Calculated properties

otherwise H-terminated diamond (110) surface, reaction H(g) + F* → HF(g) (abstraction by a radical) at a surface C atom, with an H-terminated C neighbour, 1.07 nm² supercell
functional: transition-state theory on ωB97M-V//r2SCAN+rVV10 with a CCSD(T) cluster correction
remark: r2SCAN+rVV10 missed its lab check on barriers
log10 of the reaction rate per free site in s⁻¹ from the gas at 1 Torr and 700 °C: 0.1
log10 of the reaction rate per free site in s⁻¹ from the gas at 1 Torr and 900 °C: 1.1
log10 of the reaction rate per free site in s⁻¹ from the gas at 1 Torr and 1100 °C: 1.8

H/Si₀.₅Ge₀.₅(100)-(2×1) with 1 H on every dimer atom, reaction Si-H* + SiCl4 → Si-SiCl3* + HCl (ligand exchange on a hydrogen-ended surface), surface supercell of 1.22 nm²
functional: transition-state theory on rev-vdW-DF2//r2SCAN+rVV10
remark: not checked against measurements; one random arrangement of the alloy
log10 of the reaction rate per free site in s⁻¹ from the gas at 1 Torr and 100 °C: -18.4
log10 of the reaction rate per free site in s⁻¹ from the gas at 1 Torr and 200 °C: -14.0
log10 of the reaction rate per free site in s⁻¹ from the gas at 1 Torr and 300 °C: -11.1
log10 of the reaction rate per free site in s⁻¹ from the gas at 1 Torr and 400 °C: -9.1
common logarithm of the rate constant in s⁻¹ for the adsorbed reactant to cross the barrier at 100 °C: -10.7
common logarithm of the rate constant in s⁻¹ for the adsorbed reactant to cross the barrier at 200 °C: -5.7

amorphous Si₃N₄ surface bearing 4.3 fluorine atoms and 4.3 NH groups per square nanometer, etch step H(g) → H (on the site's neighbour N), with none of the surface's bonds parted (the first reaction of H• near the Si-N back bond (to *NH) of (*N)2(*NH)SiF), near the site: one N that starts bonded to H at 1.01, Si at 1.69 and Si at 1.71 Å, 1.16 nm² cell
functional: transition-state theory on HSE06-D3(BJ)//r2SCAN+rVV10 with a CCSD(T) cluster correction
remark: this method missed its lab check on barriers; another bond may react more easily; its edge-sharing tetrahedra may be unusually reactive; one patch of a glass that a learned potential made; one site of one small amorphous model; semilocal DFT tends to lower or remove radicals' barriers; the surface is metastable, as it has a lower form
log10 of the reaction rate per free site in s⁻¹ from the gas phase at 1 Torr and 25 °C: -12.8
log10 of the reaction rate per free site in s⁻¹ from the gas phase at 1 Torr and 250 °C: -5.2
log10 of the reaction rate per free site in s⁻¹ from the gas phase at 1 Torr and 600 °C: -1.2

clean InN(0001)-2×2 with In adatoms, reaction GeH4(g) → GeH3* + H* (dissociative adsorption; GeH3 goes to the In rest atom and H to the In adatom) at an adatom and the nearest rest atom (bare In and bare In), 1.30 nm² cell
functional: transition-state theory on r2SCAN+rVV10
remark: this method missed its lab check on barriers; the path was followed in a higher electronic state
log10 of the reaction rate per free site in s⁻¹ from the gas at 1 Torr and 400 °C: 2.5
log10 of the reaction rate per free site in s⁻¹ from the gas at 1 Torr and 550 °C: 2.8
log10 of the reaction rate per free site in s⁻¹ from the gas at 1 Torr and 700 °C: 3.0

H-terminated Ge(111) (one H per surface Ge atom), etch step (*Ge)GeH2F + HF(g) → *GeH + GeH2F2(g) (HF breaking the last Ge-Ge back bond), in-plane cell area of 1.25 nm²
functional: transition-state theory on RPBE//r2SCAN+rVV10
remark: r2SCAN+rVV10 missed its lab check on barriers
log10 of the reaction rate per free site in s⁻¹ from the gas phase at 1 Torr and 25 °C: -23.6
log10 of the reaction rate per free site in s⁻¹ from the gas phase at 1 Torr and 250 °C: -12.3
log10 of the reaction rate per free site in s⁻¹ from the gas phase at 1 Torr and 600 °C: -6.2
log10 of the rate constant in s⁻¹ for passage from the adsorbed state through the TS at 25 °C: -15.8

SnF₄ surface with (001) orientation, ligand transfer F* + GeCl4 → Cl* + GeFCl3, which hands Cl to a top Sn atom (originally bonded to 6 F), cell area 1.65 nm²
functional: transition-state theory on rev-vdW-DF2//r2SCAN+rVV10
remark: r2SCAN+rVV10 missed its lab check on barriers
log10 of the reaction rate per free site (s⁻¹) from the gas at 1 Torr and 150 °C: -7.5
log10 of the reaction rate per free site (s⁻¹) from the gas at 1 Torr and 250 °C: -6.0
log10 of the reaction rate per free site (s⁻¹) from the gas at 1 Torr and 350 °C: -4.9
lg(k/s⁻¹) at 150 °C, reactant already adsorbed: 1.6
lg(k/s⁻¹) at 250 °C, reactant already adsorbed: 3.5
lg(k/s⁻¹) at 350 °C, reactant already adsorbed: 4.8

H-terminated Si(111) (one H per surface Si atom), etch step (*Si)GeH2Cl + H2O(g) → *SiH + GeH2Cl(OH)(g) (H2O breaking the last Ge-Si back bond), in-plane cell area of 1.15 nm²
functional: transition-state theory on RPBE//r2SCAN+rVV10
remark: r2SCAN+rVV10 missed its lab check on barriers; a lower path may exist
log10 of the reaction rate per free site in s⁻¹ from the gas phase at 1 Torr and 25 °C: -26.8
log10 of the reaction rate per free site in s⁻¹ from the gas phase at 1 Torr and 250 °C: -14.4
log10 of the reaction rate per free site in s⁻¹ from the gas phase at 1 Torr and 600 °C: -7.7

non-crystalline AlOF, ligand transfer F* + HBr → Br* + HF, which hands Br to a top Al atom (originally bonded to 4 F and 2 O), cell area 1.39 nm²
functional: transition-state theory on r2SCAN+rVV10
remark: this method missed its lab check on barriers; a higher saddle may lie on the way; one site of one small amorphous model; the barrier may be largely the molecule's release from another site; the products lie above the transition state; the starting site has a lower form
log10 of the reaction rate per free site (s⁻¹) from the gas at 1 Torr and 150 °C: -1.0
log10 of the reaction rate per free site (s⁻¹) from the gas at 1 Torr and 250 °C: -0.4
log10 of the reaction rate per free site (s⁻¹) from the gas at 1 Torr and 350 °C: 0.0
lg(k/s⁻¹) at 150 °C, reactant already adsorbed: 2.5
lg(k/s⁻¹) at 250 °C, reactant already adsorbed: 4.3
lg(k/s⁻¹) at 350 °C, reactant already adsorbed: 5.6

clean AlAs(001)-c(4×4)β, reaction AsH3(g) → AsH2* + H* (dissociative adsorption) at the two atoms of one dimer (bare As and bare As), the dimer is the middle one of its block, 1.28 nm² cell
functional: transition-state theory on HSE06-D3(BJ)//r2SCAN+rVV10
remark: r2SCAN+rVV10 missed its lab check on barriers
log10 of the reaction rate per free site (s⁻¹) from the gas phase at 1 Torr and 400 °C: -6.6
log10 of the reaction rate per free site (s⁻¹) from the gas phase at 1 Torr and 550 °C: -4.7
log10 of the reaction rate per free site (s⁻¹) from the gas phase at 1 Torr and 700 °C: -3.3
lg(k/s⁻¹) for passage over the barrier from the adsorbed state at 400 °C: -0.2
lg(k/s⁻¹) for passage over the barrier from the adsorbed state at 550 °C: 2.1
lg(k/s⁻¹) for passage over the barrier from the adsorbed state at 700 °C: 3.7

clean (110) surface of InSb, reaction Ga(CH3)3(g) → Ga(CH3)2* + CH3* (dissociative adsorption; Ga(CH3)2 goes to the Sb atom and CH3 to the In atom) at two bonded surface atoms (bare In and bare Sb), surface supercell of 1.80 nm²
functional: transition-state theory on r2SCAN+rVV10
remark: this method missed its lab check on barriers
log10 of the reaction rate per free site in s⁻¹ from the gas at 1 Torr and 300 °C: 2.6
log10 of the reaction rate per free site in s⁻¹ from the gas at 1 Torr and 400 °C: 2.2
log10 of the reaction rate per free site in s⁻¹ from the gas at 1 Torr and 500 °C: 1.9
common logarithm of the rate constant in s⁻¹ for the adsorbed reactant to cross the barrier at 300 °C: 9.7
common logarithm of the rate constant in s⁻¹ for the adsorbed reactant to cross the barrier at 400 °C: 10.0
common logarithm of the rate constant in s⁻¹ for the adsorbed reactant to cross the barrier at 500 °C: 10.3

silanol-terminated SiO₂(101) in the α-cristobalite structure, αOH = 4.9 OH/nm² (single silanols only), reaction O-H* + SbBr3 → O-SbBr2* + HBr (first ligand exchange), surface supercell of 1.63 nm²
functional: transition-state theory on ωB97M-V//r2SCAN+rVV10
remark: r2SCAN+rVV10 missed its lab check on barriers; a higher saddle may lie on the way; the products lie above the transition state
log10 of the reaction rate per free site in s⁻¹ from the gas at 1 Torr and 100 °C: -1.7
log10 of the reaction rate per free site in s⁻¹ from the gas at 1 Torr and 200 °C: -1.3
log10 of the reaction rate per free site in s⁻¹ from the gas at 1 Torr and 300 °C: -1.1
log10 of the reaction rate per free site in s⁻¹ from the gas at 1 Torr and 400 °C: -0.9
common logarithm of the rate constant in s⁻¹ for the adsorbed reactant to cross the barrier at 100 °C: 1.8
common logarithm of the rate constant in s⁻¹ for the adsorbed reactant to cross the barrier at 200 °C: 4.1

hydroxylated rutile SnO₂(110) with 4.7 on-top OH and 4.7 bridging OH per square nanometre, reaction OH* + N2H4 → NHNH2* + H2O (surface group's replacement), surface supercell of 1.29 nm²
functional: transition-state theory on RPBE//r2SCAN+rVV10
remark: not checked against measurements; a spin crossing wasn't calculated; charge probably enters the slab's conduction band, so it's sensitive to the k-mesh and method; sensitive to the slab's thickness
log10 of the reaction rate per free site in s⁻¹ from the gas at 1 Torr and 100 °C: -6.2
log10 of the reaction rate per free site in s⁻¹ from the gas at 1 Torr and 200 °C: -4.5
log10 of the reaction rate per free site in s⁻¹ from the gas at 1 Torr and 300 °C: -3.3
log10 of the reaction rate per free site in s⁻¹ from the gas at 1 Torr and 400 °C: -2.4

bare MgO(100), reaction Si2Cl6 → SiCl3* + SiCl3* (dissociative adsorption; SiCl3 = trichlorosilyl), 1.41 nm² cell
functional: transition-state theory on RPBE//r2SCAN+rVV10
remark: r2SCAN+rVV10 missed its lab check on barriers
log10 of the reaction rate per free site in s⁻¹ from the gas at 1 Torr and 300 °C: -14.4
log10 of the reaction rate per free site in s⁻¹ from the gas at 1 Torr and 400 °C: -12.2

clean InP(001)-2×4 with mixed dimers, reaction SbH3(g) → SbH2* + H* (dissociative adsorption; SbH2 goes to the In atom and H to the P atom) at the two atoms of one dimer (bare In and bare P), 2.77 nm² cell
functional: transition-state theory on HSE06-D3(BJ)//r2SCAN+rVV10
remark: r2SCAN+rVV10 missed its lab check on barriers
log10 of the reaction rate per free site (s⁻¹) from the gas phase at 1 Torr and 400 °C: 1.6
log10 of the reaction rate per free site (s⁻¹) from the gas phase at 1 Torr and 550 °C: 1.9
log10 of the reaction rate per free site (s⁻¹) from the gas phase at 1 Torr and 700 °C: 2.1
lg(k/s⁻¹) for passage over the barrier from the adsorbed state at 400 °C: 6.0
lg(k/s⁻¹) for passage over the barrier from the adsorbed state at 550 °C: 7.1
lg(k/s⁻¹) for passage over the barrier from the adsorbed state at 700 °C: 7.9

adsorbate-free InAs(110), reaction NH3 → NH2* + H* (dissociative adsorption), surface supercell of 1.57 nm²
functional: transition-state theory on ωB97M-V//r2SCAN+rVV10
remark: r2SCAN+rVV10 missed its lab check on barriers
log10 of the reaction rate per free site in s⁻¹ from the gas at 1 Torr and 300 °C: -6.1
log10 of the reaction rate per free site in s⁻¹ from the gas at 1 Torr and 400 °C: -4.7
common logarithm of the rate constant in s⁻¹ for the adsorbed reactant to cross the barrier at 100 °C: -14.8
common logarithm of the rate constant in s⁻¹ for the adsorbed reactant to cross the barrier at 200 °C: -8.9
common logarithm of the rate constant in s⁻¹ for the adsorbed reactant to cross the barrier at 300 °C: -5.1
common logarithm of the rate constant in s⁻¹ for the adsorbed reactant to cross the barrier at 400 °C: -2.3

GaP(001)-2×4 mixed-dimer surface, clean, reaction Si2H6(g) → SiH3* + SiH3* (dissociative adsorption; SiH3 goes to the Ga atom and SiH3 to the P atom) at the two atoms of one dimer (bare Ga and bare P), simulation cell of area 2.36 nm²
functional: transition-state theory on rev-vdW-DF2//r2SCAN+rVV10
remark: r2SCAN+rVV10 missed its lab check on barriers; the path's product lies well above the lowest
log10 of the reaction rate per free site (s⁻¹) from the gas phase at 1 Torr and 400 °C: -2.7
log10 of the reaction rate per free site (s⁻¹) from the gas phase at 1 Torr and 550 °C: -1.8
log10 of the reaction rate per free site (s⁻¹) from the gas phase at 1 Torr and 700 °C: -1.1
lg(k/s⁻¹) for passage over the barrier from the adsorbed state at 400 °C: 4.9
lg(k/s⁻¹) for passage over the barrier from the adsorbed state at 550 °C: 6.2
lg(k/s⁻¹) for passage over the barrier from the adsorbed state at 700 °C: 7.0

Si(001)-(2×1):H with a single P atom directly beneath the reaction site, reaction GeH4(g) + H* → GeH3* + H2(g) (exchange with a surface group; the molecule's Ge atom gives one of its own H atoms to the leaving group, and takes the surface's) at a surface Si atom, surface supercell of 2.36 nm²
functional: transition-state theory on rev-vdW-DF2//r2SCAN+rVV10
remark: not checked against measurements
log10 of the reaction rate per free site in s⁻¹ from the gas at 1 Torr and 400 °C: -8.1
log10 of the reaction rate per free site in s⁻¹ from the gas at 1 Torr and 600 °C: -5.0
log10 of the reaction rate per free site in s⁻¹ from the gas at 1 Torr and 800 °C: -3.0
log10 of the reaction rate per free site in s⁻¹ from the gas at 1 Torr and 1000 °C: -1.6

hydroxylated monoclinic HfO₂(-111) with 2.3×10¹⁴ cm⁻² terminal and 2.3×10¹⁴ cm⁻² bridging OH groups, reaction O-SiH2(NHtBu)* + H2O → O-SiH2(OH)* + tBuNH2 (co-reactant's ligand exchange; following O-H* + SiH2(NHtBu)2 → O-SiH2(NHtBu)* + tBuNH2; the grafted Si is bonded to two O of the surface), surface supercell of 1.31 nm²
functional: transition-state theory on HSE06-D3(BJ)//r2SCAN+rVV10
remark: r2SCAN+rVV10 missed its lab check on barriers; a higher saddle may lie on the way; the barrier may be largely the molecule's release from another site
log10 of the reaction rate per free site in s⁻¹ from the gas at 1 Torr and 300 °C: -5.2
log10 of the reaction rate per free site in s⁻¹ from the gas at 1 Torr and 400 °C: -4.2
common logarithm of the rate constant in s⁻¹ for the adsorbed reactant to cross the barrier at 100 °C: -14.3
common logarithm of the rate constant in s⁻¹ for the adsorbed reactant to cross the barrier at 200 °C: -8.5
common logarithm of the rate constant in s⁻¹ for the adsorbed reactant to cross the barrier at 300 °C: -4.8
common logarithm of the rate constant in s⁻¹ for the adsorbed reactant to cross the barrier at 400 °C: -2.1

H/4H-SiC(000-1) at a coverage of one H on every surface C site, etch step (*Si)2CH2 + H(g) → (*Si)CH3 + *Si• (H• breaking the C-Si back bond, from the C side; once the site has reacted with 1 H2), in-plane cell area of 0.98 nm²
functional: transition-state theory on RPBE//r2SCAN+rVV10
remark: r2SCAN+rVV10 missed its lab check on barriers; a lower path may exist; for an etchant aimed at that atom, though a free one may go elsewhere; on the hexagonally stacked one of this polytype's two terraces; semilocal DFT tends to lower or remove radicals' barriers
log10 of the reaction rate per free site in s⁻¹ from the gas phase at 1 Torr and 25 °C: -1.3
log10 of the reaction rate per free site in s⁻¹ from the gas phase at 1 Torr and 250 °C: 1.4
log10 of the reaction rate per free site in s⁻¹ from the gas phase at 1 Torr and 600 °C: 2.9

bare NiO(100), etch step CH3F(g) → CH3 (on 1 Ni) + F (on 1 Ni) (CH3F breaking its C-F bond), 1.38 nm² cell
functional: transition-state theory on r2SCAN+rVV10
remark: not checked against measurements; no Hubbard U
log10 of the reaction rate per free site (s⁻¹) from the gas at 1 Torr and 25 °C: -20.8
log10 of the reaction rate per free site (s⁻¹) from the gas at 1 Torr and 250 °C: -10.3
log10 of the reaction rate per free site (s⁻¹) from the gas at 1 Torr and 600 °C: -4.4
lg(k/s⁻¹) at 25 °C, reactant already adsorbed: -17.8
lg(k/s⁻¹) at 250 °C, reactant already adsorbed: -4.2
lg(k/s⁻¹) at 600 °C, reactant already adsorbed: 3.1

bare GaAs(110) slab, etch step *Ga + *AsH2 + HF(g) → *Ga-F + AsH3(g) (HF turning AsH2 into AsH3; once the site has reacted with 2 HF), in-plane cell area of 1.35 nm²
functional: transition-state theory on RPBE//r2SCAN+rVV10
remark: not checked against measurements
log10 of the reaction rate per free site in s⁻¹ from the gas phase at 1 Torr and 250 °C: 0.4
log10 of the reaction rate per free site in s⁻¹ from the gas phase at 1 Torr and 600 °C: 1.3

clean w-ZnO(10-10), etch step CF3I(g) → CF3 (on 1 O) + I (on 2 Zn) (CF3I breaking its C-I bond), in-plane cell area of 1.34 nm²
functional: transition-state theory on HSE06-D3(BJ)//r2SCAN+rVV10
remark: not checked against measurements
log10 of the reaction rate per free site in s⁻¹ from the gas phase at 1 Torr and 250 °C: -8.7
log10 of the reaction rate per free site in s⁻¹ from the gas phase at 1 Torr and 600 °C: -4.5
log10 of the rate constant in s⁻¹ for passage from the adsorbed state through the TS at 25 °C: -20.0
log10 of the rate constant in s⁻¹ for passage from the adsorbed state through the TS at 250 °C: -6.0
log10 of the rate constant in s⁻¹ for passage from the adsorbed state through the TS at 600 °C: 1.4

otherwise H-covered Ge(001)-2×1, reaction SbH3(g) → SbH2* + H* (dissociative adsorption; SbH2 goes to the Sn atom and H to the Ge atom) at the two atoms of one dimer (bare Ge and bare Sn), 2.56 nm² cell
functional: transition-state theory on RPBE//r2SCAN+rVV10
remark: r2SCAN+rVV10 missed its lab check on barriers; one fragment hasn't reached its own site
log10 of the reaction rate per free site in s⁻¹ from the gas at 1 Torr and 300 °C: -0.1
log10 of the reaction rate per free site in s⁻¹ from the gas at 1 Torr and 400 °C: 0.3
log10 of the reaction rate per free site in s⁻¹ from the gas at 1 Torr and 500 °C: 0.6
common logarithm of the rate constant in s⁻¹ for the adsorbed reactant to cross the barrier at 300 °C: 9.0